Calculated properties

The reaction [CH2O]* + Hf(NMe2)4 → NMe2* + [CH2O]Hf(NMe2)3* (Hf(NMe2)4 = tetrakis(dimethylamido)hafnium) at a full inhibitor layer of trimethoxy(propyl)silane (bound by Si(nPr)(OMe)3 → SiC5H13O2* + CH2O* + ½ H2; 2.0 per nm²) on clean W(110) surface (surface cell area 1.48 nm²) was studied in rev-vdW-DF2//r2SCAN+rVV10 (remark: not checked against measurements; an unconfirmed saddle), where its apparent barrier (transition state vs. separated reactants) equals 1.61 eV and its Ea from the adsorbed state equals 2.35 eV.
Within DFT-r2SCAN, wurtzite AlN carrying Zn on the cation sublattice at 2.08% site occupancy and O on the anion sublattice at 2.08% site occupancy (0 GPa, Al47ZnN47O quasirandom supercell, single configuration) is found to have a piezoelectrically stiffened longitudinal sound velocity along the c axis of 11.05 km/s.
Within r2SCAN+rVV10, tetrakis(dimethylamido)zirconium adsorbed on a full inhibitor layer of butanethiol (bound by BuSH → C4H9S* + ½ H2; 5.6 per nm²) on bare TiN(100) surface (surface cell area 1.78 nm²) (remark: the reference layer relaxed to a lower form) is found to have a shortest intermolecular H···H contact (molecule to inhibitor) of 2.24 angstrom, a Δz of the precursor's Zr from the undisturbed layer's top heavy atom, positive above it of 4.1 angstrom and a net Bader charge on the adsorbed molecule of 0.01 e.
Within transition-state theory on PBE0-D3(BJ), the gas-phase reaction Ir(C5Me5)(CO)2 + NH3 → Ir(NH2)(CO)2 + C5Me5H (remark: not checked against measurements; the saddle lies below the separated products; the barrier from the reactants' complex may be much higher) is found to have a log10(k′/s⁻¹), with k′ the pseudo-first-order rate constant at 100 Pa co-reactant and 200 °C of -13.0, a log10(k′/s⁻¹), with k′ the pseudo-first-order rate constant at 100 Pa co-reactant and 300 °C of -10.4 and a log10(k′/s⁻¹), with k′ the pseudo-first-order rate constant at 100 Pa co-reactant and 400 °C of -8.6.
An N atom (bonded to 2 H and N, and to Ir of the surface) of intact adsorbed N2H4 on Ir(111) with a quarter monolayer of O adsorbed at fcc hollows in a (2×2) pattern (at a coverage of 0.98/nm²) was studied in r2SCAN ΔSCF on r2SCAN+rVV10 geometries, where its N 1s XPS peak position on a Fermi-referenced binding-energy scale calibrated with one measured line equals 400.58 eV.
the complex of MoF6 with atomic hydrogen that precedes the gas-phase abstraction yielding MoF5 and HF (spin doublet) was studied in PBE0-D3(BJ)//ωB97X-D3(BJ) (remark: not checked against measurements), where its enthalpy at 298 K with respect to the infinitely separated reactants equals 0.6 kJ/mol.
beta-MgPd3 (Pm-3m) ((111) top surface, current in that plane and perpendicular to [10-1], single crystal with fully diffuse surfaces) was studied in r2SCAN + a Boltzmann size-effect model (remark: not checked against measurements; its bulk resistivity comes from a calculation that missed its lab check), where its resistivity at 295 K for a film thickness of 5 nm equals 18.5 μΩ cm, its resistivity at 295 K for a film thickness of 10 nm equals 13.6 μΩ cm and its resistivity at 295 K for a film thickness of 20 nm equals 11.0 μΩ cm.
Within transition-state theory on RPBE with PBEsol's prefactor, one adsorbed molybdenum atom at a step with a triangular microfacet (B type) on the (111) surface of rhodium (remark: the same calculation in r2SCAN+rVV10 missed its lab check on barriers; the adatom is metastable, as it's lower once it enters or rearranges the surface) is found to have a per-path rate constant for hopping along the foot of the step at 25 °C of 39000 s⁻¹, a per-path rate constant for hopping along the foot of the step at 100 °C of 1.3e+06 s⁻¹, a per-path rate constant for hopping along the foot of the step at 250 °C of 7.3e+07 s⁻¹ and a per-path rate constant for hopping along the foot of the step at 400 °C of 6.8e+08 s⁻¹.
Within r2SCAN+rVV10, an N atom (in C6H18HfN3; bonded to 2 C and Hf, and to Si of the surface) of the adsorbed product of the step N-H* + Hf(NMe2)4 → N-Hf(NMe2)3* + HNMe2 on amorphous Si3N4 with NH2 and NH surface densities of 4.3 and 4.3 nm⁻², respectively (at a coverage of 0.86/nm²) (remark: one small patch, and a learned potential made the glass; the surface is metastable, as it has a lower form; the product may have lower forms) is found to have an internuclear distance of the nitrogen-carbon bond of 1.48 angstrom, an internuclear distance of the nitrogen-hafnium bond of 2.22 angstrom, a N–Si bond length to the surface of 2.00 angstrom and a height h above the top non-H atom of the adsorbate-free slab of 0.0 angstrom.
Within rev-vdW-DF2 on r2SCAN+rVV10 geometries, one CH4 molecule in non-crystalline Si4O5N2 (at the bottleneck of one simulation cell, within a ring of 6 Si, 3 N and 3 O, centered 1.97 Å from the nearest atom of the unperturbed glass, shortest contact H···O 1.89 Å) (remark: not checked against measurements; a learned potential made the glass) is found to have a permeation energy barrier ΔE_perm (top of the easiest pathway through the glass, with the free gas as zero) of 2.40 eV and an ETS − E_min for diffusion (TS: highest point of the easiest path through the glass, min: lowest-energy site) of 2.66 eV.
the gas-phase dissociation ZnMe(NEtMe)⁻ → ZnMe⁻ + NEtMe was studied in ωB97M-V//ωB97X-D3(BJ) (remark: not checked against measurements; the ion is at best metastable), where its ΔE_diss(0 K) equals 1.80 eV.
Within ωB97X-D3(BJ), gaseous Si(OH)(OEt)2⁻ (singlet, anion of: diethoxo(hydroxo)silicon) is found to have a Si Hirshfeld charge of 0.00 e, a Hirshfeld (stockholder) charge of coordinated OH of -0.28 e, a least positive Hirshfeld charge on one ethoxo ligand of -0.37 e and a most positive Hirshfeld charge on one ethoxo ligand of -0.36 e.
the decomposition of adsorbed Mo(NH3)(PF3) to adsorbed Mo(PF3) and NH3 over the Mo/N-terminated (001) surface of β-Mo2N was studied in rev-vdW-DF2, where its breaking Mo-N bond distance at the TS equals 2.53 angstrom, its magnitude of the TS imaginary frequency with the slab atoms held fixed equals 110 cm⁻¹, its net QTAIM charge on the adsorbate in the transition state equals -0.10 e and its zero-point energy correction to the forward activation energy equals -0.04 eV.
the aqueous oxidation of the Ge-Si bond of Ge(SiH3)(OH)2-SiH3 (a cluster model of SiGe) by HO2⁻ (no further explicit waters, etchant at 1 mol/L, multistep oxidation) was studied in ωB97M-V/C-PCM//B3LYP-D4 (remark: this method missed its lab check; with so few waters the separated reactants lie too high, so the etchant seems too reactive; ωB97M-V's barriers for Ge and SiGe are far above those from measured etch rates), where its effective activation Gibbs energy at 25 °C (maximum rise above the lowest preceding minimum, reactants included) equals 41.8 kJ/mol and its log10 of the Eyring rate constant per bond (s⁻¹) at 25 °C and 1 M etchant equals 5.5.
Within r2SCAN+rVV10, the etch step (*Si)2(*SiH)SiH + HCl(g) → (*Si)2SiHCl + *SiH2 (HCl breaking the Si-Si dimer bond; biaxially strained by -2%) on dimerized Si(100)-(2×1) with one terminal Si-H bond per dimer atom (cell area 1.14 nm²) is found to have a zero-point energy correction to the barrier relative to the adsorbed reactant of -0.05 eV, a ΔZPE (separated reactants → TS) of -0.02 eV, a ZPE correction to the reactant adsorption energy of 0.02 eV and a ZPE correction to the reaction energy (separated reactants → product) of 0.07 eV.
Within DFT-HSE06, a C vacancy near the interface of SiO2 on 4H-SiC(11-20) (distance to interface 2: 3.8 Å, within 4H-SiC, site coordination: 4 Si) (remark: one site in one model; includes a wider rearrangement of the stack; this method missed its lab check; includes rebonding) is found to have a ΔQ (+2/0) of 10.5 amu^½ Å.
Within HSE06 on r2SCAN+rVV10 geometries, the tetragonal polymorph of ZrO2 (P42/nmc) with 6.25% of its cation sites taken by La and 6.25% by Ta (0 GPa, Zr28La2Ta2O64 quasirandom supercell, single configuration) (remark: the same calculation in r2SCAN+rVV10 missed its lab check) is found to have an energy above the polar orthorhombic phase (Pca2_1) of 12.1 meV per formula unit.
the gas-phase reaction Hf(NEt2)(OMe)3 → Hf(NHEt)(OMe)3 + C2H4 was studied in CCSD(T)//PBE0-D3(BJ) (remark: not checked against measurements), where its single-step enthalpy barrier at 298 K equals 273.5 kJ/mol.
the reaction Cu(P(CH3)3)(acac)(g) + 3 Al(CH3)3(g) → CuAl2(s) + Al(acac)(CH3)2(g) + P(CH3)3(g) + 7/16 CH2CCHCCH(g) + 77/16 CH4(g) (acac: acetylacetonate) was studied in ωB97M(2) with measured sublimation enthalpies and rev-vdW-DF2's formation energy of the solid (remark: the same calculation in ωB97M-V missed its lab check), where its enthalpy change of the reaction at 298 K equals -2.73 eV.
An In atom (neighbours O at 2.02, 2.11, 2.12, 2.13 and 2.21 Å; nearest metal Ga at 3.01 Å; 2.69 Å from the defect) at interstitial H (charge 0; as H on metal; nearest metals In at 2.1 Å, In at 2.7 Å, In at 2.8 Å, Zn at 3.0 Å and In at 3.4 Å) in InGaZnO4 (amorphous, low density, 5.53 g/cm³) was studied in HSE06 on r2SCAN geometries (remark: a learned potential made the glass; this form is never the stable one in HSE06), where its s-orbital spin population in the atom's PAW sphere equals -0.004 electrons, its l = 1 projected spin population in the atom's PAW augmentation sphere equals -0.005 electrons and its d-orbital spin population in the atom's PAW sphere equals -0.001 electrons.
Within r2SCAN+rVV10, a substrate-free ZrO2 film 5 cation layers thick, cut parallel to the (-111) plane of the monoclinic P21/c crystal (NH3 uptake: 3 per 44 Å² per face) (remark: not checked against measurements) is found to have a surface stress component parallel to the 6.76 Å lattice vector (positive = tensile) of 0.73 N/m, a surface stress τ transverse to the 6.76 Å unit-cell edge (τ > 0 tensile) of 0.52 N/m and a shear surface stress abs(f12) (axis 1 along the 6.76 Å lattice vector) of 0.15 N/m.
Within PBE0-D3(BJ)/SMD//B3LYP-D4, the oxidation of the Si–Ge bond in the SiGe cluster model Si(GeH3)F2-GeH3 by HO2⁻ in water (stepwise oxidative pathway, 1 M etchant, 3 added explicit waters) (remark: this method missed its lab check; no saddle was found, so a constrained structure stands in for it; in ωB97M-V/SMD it lies below a neighboring minimum, so is no barrier from that side) is found to have a relative Gibbs energy of TS1 (Si-O formation, 25 °C, separated reactants taken as zero) of 24.4 kJ/mol.
the reaction ZrCl2* + H* → ZrCl* + HCl* on Si-terminated ZrSi2(021) (axes c < a < b) was studied in rev-vdW-DF2 (remark: this method puts whole depositions too far uphill), where its ΔEr (each adsorbed species calculated separately) equals 2.06 eV.
Within rev-vdW-DF2, the bond-breaking step that turns adsorbed CH3O into adsorbed CH3 plus oxygen adatom on Si/Ti-terminated Ti5Si3(0001) (remark: the program warned about an electronic state) is found to have a breaking C-O bond distance at the TS of 1.90 angstrom, a magnitude of the TS imaginary frequency with the slab atoms held fixed of 594 cm⁻¹, a net QTAIM charge on the adsorbate in the transition state of -0.98 e and a zero-point energy correction to the forward activation energy of -0.12 eV.
Within HSE06 ΔSCF on r2SCAN geometries, an O atom (neighbours Zn at 1.93 Å (which has 4 O), Zn at 1.97 Å (3 O), In at 2.21 Å (5 O), In at 2.49 Å (5 O); 2.77 Å from the defect) at an O vacancy holding one H (charge -1; as H on metal; the missing O was bonded to 2 In and 1 Zn; nearest metals In at 1.6 Å, In at 1.8 Å, Zn at 2.3 Å, In at 3.2 Å and In at 3.3 Å) in amorphous indium zinc oxide with an atomic In:Zn ratio of 1:1 (remark: not checked against measurements; a learned potential made the glass; the structure isn't a minimum in HSE06; it may ionize in a larger cell; metals trap two of the electrons, and in HSE06 such forms are almost never as stable as charge +1; without the cell's charged background, about 0.2 eV higher per unit of positive charge) is found to have an O 1s chemical shift in binding energy, referenced to the average of all O sites in the defect-free film of 0.05 eV.
Within DFT-r2SCAN, polar orthorhombic (Pca21) ZrO2 with Ge on 9.38% of the cation sites (stress-free, one quasi-random Zr29Ge3O64 cell) (remark: not checked against measurements; the polar phase is strongly distorted; uncertain, as one strain is very soft) is found to have an arithmetic mean of the Voigt and Reuss bulk moduli of 178 GPa and a polycrystalline shear modulus in the Hill approximation of 66 GPa.
an isolated neutral Ar–Ta atom pair (lowest-energy electronic solution found, vs. two non-interacting atoms) was studied in scalar-relativistic LDA (remark: not checked against measurements; lacks spin-orbit coupling, which matters here), where its energy relative to the separated atoms at R = 1 Å equals 137.7 eV, its energy relative to the separated atoms at R = 1.1 Å equals 90.19 eV, its energy relative to the separated atoms at R = 1.2 Å equals 59.46 eV, its energy relative to the separated atoms at R = 1.3 Å equals 39.53 eV, its energy relative to the separated atoms at R = 1.4 Å equals 26.27 eV and its energy relative to the separated atoms at R = 1.5 Å equals 17.39 eV.
gaseous SI (name: sulfur monoiodide) was studied in binary-encounter-Bethe (BEB) theory on Hartree-Fock orbitals with an ωB97M-V threshold (remark: not checked against measurements), where its peak electron-impact total ionization cross section (TICS) equals 8.65 Å² and its electron energy at the ionization cross section maximum equals 57 eV.
An O atom (neighbours Zn at 1.95 Å (which has 4 O), Zn at 1.97 Å (5 O), In at 2.11 Å (5 O), Zn at 2.13 Å (4 O); 2.52 Å from the defect) at interstitial H (charge 0; as unbonded H; nearest metals Zn at 2.3 Å, Ga at 2.5 Å, Zn at 2.7 Å, Ga at 2.7 Å and In at 2.7 Å) in amorphous In-Ga-Zn oxide (In:Ga:Zn = 1:2:1) was studied in LAK on r2SCAN geometries (remark: a learned potential made the glass; this form is never the stable one in HSE06), where its A_iso(¹⁷O) equals -16.4 MHz, its oxygen-17 principal hyperfine parameter A of smallest magnitude equals -8.4 MHz, its intermediate-magnitude principal value of the ¹⁷O hyperfine tensor equals -8.7 MHz and its largest-magnitude principal value of the ¹⁷O hyperfine tensor equals -32.1 MHz.
Within r2SCAN+rVV10 with PBEsol's Born charges and ε∞, (Y, Al) co-substituted perovskite CaTiO3 (2 Y on Ca sites and 2 Al on Ti sites per 8 formula units) (one SQS supercell relaxed to zero stress, P1 symmetry, apc ≤ bpc ≤ cpc, monodomain, fixed-strain response at T = 0 K) (remark: this method missed its lab check; the perovskite cell's tilts and polarity may come from its cation order; the cell is polar, so this may be a frozen ferroelectric's response; r2SCAN+rVV10 overestimates undoped CaTiO3's permittivity) is found to have a differential permittivity along a averaged over fields from −1 to +1 MV/cm of 66.7, a P_ind at 1 MV/cm along the less polarizable of +a and −a of 5.80 μC/cm2, a stored energy density at 1 MV/cm along a (stiffer field polarity) of 2.82 J/cm³, an induced polarization P_ind (1 MV/cm, E ∥ a, softer sense) of 5.83 μC/cm2 and a stored energy density ∫E dP from 0 to 1 MV/cm along a, in the softer sense of 2.79 J/cm³.
A random distribution of titanium vacancies in TiSi2 (Fddd) (6.2 defects per 100 lattice sites, i.e. 19% of the Ti sublattice) was studied in r2SCAN on PBEsol geometries, where its density of states at the Fermi level equals 0.40 states/(eV atom).
gaseous Zr(SiMe3)Cl3 (name: trichloro(trimethylsilyl)zirconium) was studied in binary-encounter-Bethe (BEB) theory on Hartree-Fock orbitals with an ωB97M-V threshold (remark: not checked against measurements; Hartree-Fock's electronic state may differ from DFT's), where its peak electron-impact total ionization cross section (TICS) equals 24.7 Å² and its electron energy at the ionization cross section maximum equals 71 eV.